Computed values

Calculations on an unsupported 8-cation-layer Hf0.5Zr0.5O2 (011) slab cleaved from the monoclinic P21/c phase (alternating planes of hafnium and zirconium, uptake of 3 HF per 38 Å² cell on each face) with r2SCAN+rVV10 (remark: not checked against measurements) yield an E_surf (mean of both faces, relative to the crystal and free HF at 0 K) of -0.86 J/m^2, an E_form from bulk monoclinic P21/c and free molecular HF at 0 K of -252.4 meV per cation and an energy of adsorption on the initially bare film, per HF (negative when energetically favoured) of -2.150 eV.
Calculations on an isolated slab with 6 metal-atom layers built from bulk ferroelectric Pca21 ZrO2 in the (001) orientation (polar c axis, 1 O²⁻ moved from the negative face to the positive face per 1×2 surface supercell of 53 Å²) with r2SCAN on r2SCAN+rVV10 geometries (remark: not checked against measurements; it may have no barrier to the lower form; only metastable) yield an E_surf (mean of both faces) of 1.85 J/m^2, a ΔE_tot w.r.t. the bulk P21/c phase of 563.1 meV per cation and a difference in vacuum energy level, positively poled face minus negatively poled face of -0.55 eV.